Calculated properties

crystal, space group, case, theory, minimum optical phonon frequency ω_min at the Γ point (imaginary modes negative) [cm-1]
Au2Hf, "I4/mmm, no. 139", at 3 GPa, DFT-PBEsol, 104.0
SbGaO3, "P4mm, no. 99", -, rev-vdW-DF2, -122.3
ZrTi2N, Cmmm, -, DFT (r2SCAN), 173.0
C7H7IO4, P-1, -, rVV10, 29.96
Hg2PbTe3, "P-3m1, no. 164", -, MACE-MPA-0 (machine-learned potential), -45.46
ordered Mg0.5Cd0.5Zn2Rh4Si, "I4/mmm, no. 139", -, SevenNet-l3i5 (machine-learned potential), 52.99
Fe3As, "Pm-3n, no. 223", -, MACE-MPA-0 (machine-learned potential), 75.30
ordered Ga0.5Al0.5As, "P-4m2, no. 115", -, DFT (r2SCAN), 75.68